formula & system & functional & remark & result \\
\hline
ligand exchange Pt(acac)2 + SiH2I2 → Pt(acac)I + SiH2IOC(CH3)(CHC(CH3)(O)) in the gas phase & acac: acetylacetonate & PBE0-D3(BJ)//ωB97X-D3(BJ) & not checked against measurements; a lower saddle may exist & 298 K activation enthalpy for the singlet channel measured from the separated-reactant asymptote 109.9 kJ mol⁻¹ \\
reaction Ru(tmm)(CO)3* → Ru(CH2C(CH)CH2)(CO)3* + H* on Ru(10-15) precovered with 8.9 O per nm² & 1.69 nm² cell, tmm: trimethylenemethane & harmonic transition-state theory on RPBE//rev-vdW-DF2 & the layer rearranges into a higher form than its reference, and a lower one may exist; an adsorbed state may be short-lived; the layer has a lower arrangement that the search missed; the search may have missed a lower arrangement of the layer; the barrier may be too low, as DFT didn't follow the whole path; may be too fast, as any rise to the separated fragments isn't counted & 200 °C forward rate constant, log10(k/s⁻¹) 0.0; 300 °C forward rate constant, log10(k/s⁻¹) 2.3; 400 °C forward rate constant, log10(k/s⁻¹) 3.9 \\